[revPBE] chalcopyrite LiInS2, Sb_S, doped with 6.25% antimony: total spin moment per cell = 1 μB, largest atomic spin magnetic moment = 0.682 μB
[r²SCAN] NiCuO4 (Imma), Ga_Ni, 1 out of 4: total spin moment per cell = 2.973 μB, largest atomic spin magnetic moment = 0.353 μB